Simulation summary

Crystal & Space group & Case & Theory & Atomic volume [Å³/atom] \\
\hline
ordered Ba$_{0.5}$Sr$_{0.5}$NiZnSiGe & P2 & SL with (m, n) = (2, 2) & HSE06 hybrid DFT & 18.8 \\